Calculated properties

GGA-PBE predicts that monoclinic KBaNbSe4 in P21/m, no. 11 (no spin) has a computed band gap of 1.70 eV.
HSE06 hybrid DFT predicts that cubic Cs2NaTlF6 in Fm-3m, no. 225 has a computed direct band gap of 5.66 eV.
HSE06 hybrid DFT predicts that Ca2YF7 in I4/mmm has a computed direct band gap of 7.96 eV.
an independent-particle absorption spectrum (r²SCAN, shifted to HSE06's gap) gives tetragonal Ba3SiO3 in I-42m, no. 121 (gap: HSE06, wavelength: 808, thickness: 500) a computed absorption onset offset E_onset − Eg of 0.00 eV, an index of refraction at 808 nm of 3.24 and a Δn at 808 nm of 0.559.
r2SCAN meta-GGA predicts that orthorhombic Ca3Rh8B6 in Fmmm, no. 69 has a mass per unit volume of 7.36 g/cm3, an energy above the convex hull of competing phases of -4 meV per atom, a crystal binding energy relative to isolated atoms of 5.81 eV/atom and a N(EF) of 0.27 per eV per atom.
GGA-PBEsol gives tetragonal RhPd2H5 in I-4m2, no. 119 a V/N of 7.4 A^3/atom.
r²SCANh gives Na2Cd4S5 in P3m1 a computed band gap of 2.10 eV.
r2SCAN meta-GGA gives tetragonal TiAlGe in I41/amd, no. 141 a mass per unit volume of 5.14 g/cm3, an energy above the convex hull of competing phases of 155 meV per atom, a crystal binding energy relative to isolated atoms of 4.39 eV/atom and a N(EF) of 0.57 per eV per atom.
r2SCAN meta-GGA gives rhombohedral La2Mn2Co15 in R-3m, no. 166 a total magnetic moment per atom of 1.66 Bohr magnetons per atom.
r2SCAN meta-GGA predicts that hexagonal La4NiSb2As2 in P63/mmc, no. 194 has a total magnetic moment per atom of 0.00 Bohr magnetons per atom.
r2SCAN meta-GGA predicts that monoclinic AgScHf2O6 in P2/m, no. 10 has a computed band gap of 2.78 eV.
r2SCAN meta-GGA predicts that orthorhombic Gd4O4Se3 in Amm2, no. 38 has a mass per unit volume of 7.52 g/cm3, an energy above the convex hull of competing phases of -8 meV per atom and a crystal binding energy relative to isolated atoms of 6.23 eV/atom. When Gd4O4Se3 (phase not stated) is measured, the density is 7.5 g/cm³ (X-ray density).
r²SCAN+rVV10 predicts that rhombohedral Cs4BaBr6 in R-3c, no. 167 has a mass per unit volume of 3.96 g/cm3 and a crystal binding energy relative to isolated atoms of 3.44 eV/atom.
r2SCAN meta-GGA gives tetragonal FeRhPtGa in I-4m2, no. 119 a V/N of 13.9 A^3/atom.
r2SCAN meta-GGA predicts that hexagonal TiCu4Be in P63mc, no. 186 has a modulus of elasticity in shear of 82 GPa and an elastic modulus of 210 GPa.
r2SCAN meta-GGA predicts that triclinic Zn2P2S6 in P-1, no. 2 has a total magnetic moment per atom of 0.00 Bohr magnetons per atom.
GGA-PBE gives rhombohedral Li2Y3Mn2Te8 in R-3m, no. 166 an enthalpy of formation of -0.82 eV/atom.
r2SCAN meta-GGA gives Gd2GaAl3 in R-3m a modulus of elasticity in shear of 66 GPa and an elastic modulus of 157 GPa.
GGA-PBE gives GaSBr in Pca21 a mass per unit volume of 3.20 g/cm3, an energy above the convex hull of competing phases of -25 meV per atom and a crystal binding energy relative to isolated atoms of 3.12 eV/atom.
r²SCAN+rVV10 predicts that rhombohedral NaSc2InS4 in R-3m, no. 166 has a V/N of 21.1 A^3/atom.
HSE06 hybrid DFT gives cubic Sr2TiMoO6 in Fm-3m, no. 225 a total magnetic moment per atom of 0.00 Bohr magnetons per atom.
a learned potential, which relaxed it where DFT didn't gives orthorhombic BaAlF5 in Cmcm, no. 63 a volume of the structure optimised with an ML potential alone of 14.41 A^3/atom, a ΔEf (MLIP-only relaxation) of -4.081 eV/atom and an energy above the hull after geometry optimization with a machine-learning force field alone of 26 meV per atom.
GGA-PBE gives Mn3GeN in Cmcm a mass per unit volume of 7.37 g/cm3, an energy above the convex hull of competing phases of 28 meV per atom, a crystal binding energy relative to isolated atoms of 4.38 eV/atom and a N(EF) of 0.73 per eV per atom.
GGA-PBE gives rhombohedral Cs3GdI6 in R-3c, no. 167 a V/N of 57.1 A^3/atom.